Computed values

compound; space group; system; theory; total magnetic moment difference (cell with one vacancy minus perfect cell) [Bohr magnetons]
Sc3GaN; Pm-3m; neutral Vac_{N} defect; r2SCAN; 0.00
Mg2HgF6; P-31m; neutral Vac_{F} defect; r2SCAN+rVV10; 1
imiterite Ag2HgS2; -; neutral Vac_{Ag} defect; r2SCAN+rVV10; 0.00
MgHg2Cd2Se5; C2; neutral Vac_{Se} defect; r2SCAN+rVV10; 0.00
SrCaYBiO6; P-1; neutral Bi vacancy; r2SCAN; 1
ordered Mg0.25Cd0.75S; Pmn2_1; neutral Vac_{Cd} defect; r2SCAN+rVV10; 0.00
GdAuGa2; Cmcm; neutral Vac_{Au} defect; r2SCAN; 0.18
galenobismutite (PbBi2S4); -; neutral Vac_{S} defect; r2SCAN+rVV10; 0.00
Sr2RuTaO6; C2/m; neutral Vac_{O} defect; r2SCAN; 0.00
BaGa2GeSe6; P1; neutral Vac_{Ga} defect; r2SCAN+rVV10; 1
MgGeTeO6; P-31c; neutral Vac_{O} defect; r2SCAN+rVV10; 0.00
Ge5Te6; C2/m; neutral Te vacancy; r2SCAN; 0.00